Task: estimate the B2GP-PLYP-D3(BJ)//ωB97X-D3(BJ) result for the gas-phase dissociative ionization e⁻ + FeCp(CO) → Fe(CO) + Cp⁺ + 2 e⁻ (remark: not checked against measurements; spin-contaminated; a ground state's spin is unsure).
Answer: 0 K thermochemical limit for the reaction 11.82 eV

Q: What does r²SCAN-D4//ωB97X-D3(BJ) give for the gas-phase dissociative electron attachment e⁻ + HCOOH → HCO⁻ + OH (parent molecule: formic acid) (remark: not checked against measurements)?
A: The 0 K thermochemical limit for the reaction is 4.32 eV.

Q: What does B2GP-PLYP-D3(BJ)//ωB97X-D3(BJ) give for the gas-phase dissociative ionization e⁻ + GeMe3(SiCl3) → GeMe2(SiCl3)⁺ + CH3 + 2 e⁻ (remark: not checked against measurements)?
A: The 0 K thermochemical limit for the reaction is 10.14 eV.

Q: What does CCSD(T)//ωB97X-D3(BJ) give for the gas-phase ion-pair dissociation e⁻ + RuOF2 → RuOF⁺ + F⁻ + e⁻ (remark: not checked against measurements; some of this molecule's thresholds have a large triples correction)?
A: The 0 K thermochemical limit for the reaction is 9.98 eV.

Task: estimate the r²SCAN-D4//ωB97X-D3(BJ) result for the gas-phase dissociative ionization e⁻ + Mo(EtCp)(CO)2 → Mo(CO)2⁺ + EtCp + 2 e⁻ (remark: not checked against measurements).
Answer: 0 K thermochemical limit for the reaction 11.51 eV

Q: What does r²SCAN-D4//ωB97X-D3(BJ) give for dissociative electron attachment to gas-phase FeH(CO) yielding H⁻ and Fe(CO) (remark: not checked against measurements; a ground state's spin is unsure)?
A: The 0 K thermochemical limit for the reaction is 2.43 eV.

Q: What does ωB97M-V//ωB97X-D3(BJ) give for the gas-phase dissociative electron attachment e⁻ + ZnCpCl → ZnCp + Cl⁻ (remark: not checked against measurements)?
A: The 0 K thermochemical limit for the reaction is 0.81 eV.

Task: estimate the CCSD(T)//ωB97X-D3(BJ) result for the gas-phase dissociative ionization e⁻ + GaH(NH3) → GaH + NH3⁺ + 2 e⁻ (remark: not checked against measurements).
Answer: 0 K thermochemical limit for the reaction 10.50 eV

Q: What does B2GP-PLYP-D3(BJ)//ωB97X-D3(BJ) give for the gas-phase dissociative ionization e⁻ + ZnMe(GeH3) → Zn(GeH3) + CH3⁺ + 2 e⁻ (remark: not checked against measurements)?
A: The 0 K thermochemical limit for the reaction is 12.70 eV.

Task: estimate the PBE0-D3(BJ)//ωB97X-D3(BJ) result for the gas-phase dissociative electron attachment e⁻ + LaCl3(SMe2) → LaCl2(SMe2) + Cl⁻ (remark: not checked against measurements).
Answer: 0 K thermochemical limit for the reaction 2.00 eV

Task: estimate the CCSD(T)//ωB97X-D3(BJ) result for the gas-phase dissociative electron attachment e⁻ + MgEt(OH) → MgEt⁻ + OH (remark: not checked against measurements).
Answer: 0 K thermochemical limit for the reaction 3.88 eV

Task: estimate the ωB97M-V//ωB97X-D3(BJ) result for the gas-phase ion-pair formation e⁻ + SiH(NMe2)2 → Si(NMe2)2⁺ + H⁻ + e⁻ (remark: not checked against measurements).
Answer: 0 K thermochemical limit for the reaction 8.53 eV

Q: What does ωB97M-V//ωB97X-D3(BJ) give for the gas-phase ion-pair formation e⁻ + GaFBr2 → GaFBr⁺ + Br⁻ + e⁻ (remark: not checked against measurements)?
A: The 0 K thermochemical limit for the reaction is 8.62 eV.

Q: What does ωB97M-V//ωB97X-D3(BJ) give for O atom elimination from NbOCl3 upon gas-phase electron capture to leave the NbCl3⁻ anion (remark: not checked against measurements; unsure, as CCSD(T) disagrees)?
A: The 0 K thermochemical limit for the reaction is 5.13 eV.

Q: What does B2GP-PLYP-D3(BJ)//ωB97X-D3(BJ) give for the gas-phase dissociative electron attachment e⁻ + α-terpinene → C10H15 (SMILES C[C](C)C1=CC=C(C)CC1) + H⁻ (parent molecule: 1-isopropyl-4-methyl-1,3-cyclohexadiene) (remark: not checked against measurements; spin-contaminated)?
A: The 0 K thermochemical limit for the reaction is 2.79 eV.

Task: estimate the r²SCAN-D4//ωB97X-D3(BJ) result for the reaction MoCl4I(g) + e⁻ → MoCl4⁺(g) + I(g) + 2e⁻ (remark: not checked against measurements).
Answer: 0 K thermochemical limit for the reaction 9.45 eV

Q: What does CCSD(T)//ωB97X-D3(BJ) give for the reaction AsHI(g) + e⁻ → AsH⁺(g) + I(g) + 2e⁻ (remark: not checked against measurements)?
A: The 0 K thermochemical limit for the reaction is 11.49 eV.

Q: What does ωB97M-V//ωB97X-D3(BJ) give for the gas-phase dissociative ionization e⁻ + WS → W⁺ + S + 2 e⁻ (remark: not checked against measurements; a ground state's spin is unsure)?
A: The 0 K thermochemical limit for the reaction is 12.67 eV.

Q: What does B2GP-PLYP-D3(BJ)//ωB97X-D3(BJ) give for NCO⁻ formation from Al(NCO)3 by gas-phase DEA with loss of neutral Al(NCO)2 (remark: not checked against measurements)?
A: The 0 K thermochemical limit for the reaction is 1.81 eV.

Task: estimate the CCSD(T)//ωB97X-D3(BJ) result for dissociative electron attachment to gas-phase NiCl2(NH3) yielding Cl⁻ and NiCl(NH3) (remark: not checked against measurements).
Answer: 0 K thermochemical limit for the reaction -0.32 eV

Q: What does B2GP-PLYP-D3(BJ)//ωB97X-D3(BJ) give for the gas-phase dissociative ionization e⁻ + ZnMe(dmp) → ZnMe + dmp⁺ (rearranged) + 2 e⁻ (dmp: 3-dimethylaminopropyl) (remark: not checked against measurements)?
A: The 0 K thermochemical limit for the reaction is 8.22 eV.

Q: What does ωB97M-V//ωB97X-D3(BJ) give for the gas-phase electron-impact dissociative ionization BCl(OH)2 + e⁻ → OH⁺ + BCl(OH) + 2e⁻ (remark: not checked against measurements)?
A: The 0 K thermochemical limit for the reaction is 19.32 eV.

Task: estimate the ωB97M-V//ωB97X-D3(BJ) result for the electron-impact fragmentation of CF3CH=CHF gas into the cation CF3CHCH⁺ and the atomic anion F⁻ (parent molecule: (E)-1,3,3,3-tetrafluoropropene) (remark: not checked against measurements).
Answer: 0 K thermochemical limit for the reaction 11.19 eV

Q: What does ωB97M-V//ωB97X-D3(BJ) give for dissociative electron attachment to gas-phase CoO(OH) yielding O⁻ and Co(OH) (remark: not checked against measurements; unsure, as CCSD(T) disagrees; spin-contaminated)?
A: The 0 K thermochemical limit for the reaction is 2.64 eV.